Calculations on N<sub>2</sub>H<sub>4</sub> on Ru(0001) precovered with 1.3 ethylbenzene molecules per nm² (1.59 nm² cell, PhEt: ethylbenzene) with RPBE//rev-vdW-DF2 (remark: the same calculation in rev-vdW-DF2 missed its lab check on clean surfaces; the clean surface's cell may differ in width) yield an E<sub>ads</sub> − E<sub>ads</sub>(clean surface), positive if weaker of 0.42 eV. With r2SCAN+rVV10//rev-vdW-DF2, we obtain for Mo(PhEt) adsorbed on Mo(110) precovered with 8.0 O per nm² (1.12 nm² cell, PhEt: ethylbenzene) (remark: the same calculation in rev-vdW-DF2 missed its lab check on clean surfaces; it binds differently on the clean surface) an E<sub>ads</sub> − E<sub>ads</sub>(clean surface), positive if weaker of 1.05 eV.